Calculated properties

- N5Ti4Zr (No. 12): PET-MAD-S 1.6 (machine-learned potential) mean atomic volume 10 Å^3/atom
- SbGaSe2Te (Pm): PBE average DOS within approximately ±0.4 eV of the Fermi level 0.294 states/eV per atom
- Al4As5Ga2In2N3 (No. 6): PET-MAD-S 1.6 (machine-learned potential) isotropic shear modulus μ (Hill approximation) 47.23 GPa, modulus of elasticity (Hill average) 120.5 GPa, ω_max(Γ) of the simulation cell 696.1 cm-1, energy relative to the composition-weighted average of In2Ga6As5N3 and In2Al6As5N3 in their Pm forms 28.28 meV/atom, ν (Hill average) 0.276, Vickers hardness HV from an empirical formula 7.132 GPa
- alpha-SnS (Pnma), (010) surface, 6.0 Å film: revPBE theoretical min. direct gap 1.011 eV [experiment: bulk SnS (orthorhombic, Pnma): smallest direct gap = 1.3 eV]
- PbScY (No. 139): PBE mean atomic volume 28 Å^3/atom
- Fe2PCl, sheet: PBEsol average DOS within approximately ±0.4 eV of the Fermi level 0.732 states/eV per atom, spin polarization P close to the Fermi level -9.37 %
- Al3GaN4 (No. 6), Si_Al center (site 3 of 3), sublattice concentration 1/12: PBEsol unit cell dimension a 5.077 angstrom, b-axis length 3.129 angstrom, unit cell dimension c 5.409 angstrom, average distance from the impurity site to the 4 nearest atoms 1.789 angstrom, lattice volume change on a per-atom basis 0.484 %
- AgPt2Zn (No. 47), neutral H_i center, in-plane biaxial strain of +1%, (100)-oriented ({100} in the tetragonal setting), supercell size 32 atoms, elemental reference states: r2SCAN+SOC (remark: doubtful: it includes the strain energy of another functional's geometry) defect formation enthalpy ΔHf 0.1 eV
- CdZn(11-20) surface (No. 187), 7.3 Å thick film: PW91 (remark: doubtful: it includes the strain energy of another functional's geometry) surface energy σ 0.4 J/m^2
- Y2Pt2SnGe (P-4m2): r2SCAN theoretical bandgap energy 0.0 eV
- matlockite-type BrCaH, 2D sheet, 3L: r2SCAN+D3(BJ) E_vac − E_VBM 7.1 eV
- Fe6MnPt (No. 123): r2SCAN average DOS within approximately ±0.4 eV of the Fermi level 0.715 states/eV per atom, spin polarization P close to the Fermi level -45.15 %, maximum local spin moment 3.168 μ_B
- AlGa5N6 (No. 157), C_N center (site 1 of 3), 5.56% C doping: PBE (remark: doubtful: the moment doesn't fit the electron count, so bands are partly filled on this k-mesh) M_tot per cell 0.835 μ_B, maximum local spin moment 0.168 μ_B
- CoMnP(010) surface (No. 62), 6.8 Å thick film: r2SCAN (remark: doubtful: it includes the strain energy of another functional's geometry) surface energy σ 2.2 J/m^2
- rhombohedral BaO3Ti, La_Ba center, 25% La doping: HSE06 (remark: doubtful) M_tot per cell 0.000 μ_B, maximum local spin moment 0.000 μ_B
- Al2C3Zr5 (No. 12), N_C center (site 1 of 2), sublattice concentration 1/9: r2SCAN average DOS within approximately ±0.4 eV of the Fermi level 0.300 states/eV per atom